compound, symmetry, system, method, remark, result
quicklime, -, (110) in-plane biaxial strain of +2%, rigid-ion Morse (force field), -, "energy relative to the unstrained cell 7.144 meV/atom; mean in-plane stress, positive in tension 4.083 GPa"
Fe6GaGe, P4/mmm, -, PBEsol, -, volume 11.6 Å³ per atom
NaFeO6I, No. 149, -, HSE06, -, magnetic moment 0.22 μB per atom
CdZnAl4O8, No. 160, -, PBEsol, -, lowest optical phonon at the zone centre (negative if imaginary) 126.2 cm⁻¹; mean electronic relative permittivity 3.713; mean lattice thermal conductivity at 300 K 5.840 W/(m K); lattice thermal conductivity across the c axis at 300 K 5.837 W/(m K); lattice thermal conductivity along the c axis at 300 K 5.848 W/(m K); mean lattice thermal conductivity at 300 K with a single isotope of each element 5.897 W/(m K)
MgCd2Hg2Te5, Imm2, -, HSE06, -, calculated smallest direct gap 1.039 eV
Ga2Al2N3As, No. 35, -, MS1, -, formation energy -0.53 eV per atom
beta-cristobalite-type germania, No. 122, (001) in-plane biaxial strain of +3%, r2SCAN, -, "energy relative to the unstrained cell 2.401 meV/atom; mean in-plane stress, positive in tension 1.065 GPa"
LiAg2Al3Te6, No. 157, -, PBEsol, doubtful, mean electronic relative permittivity 12.94; long-wavelength refractive index (mean over directions) 3.597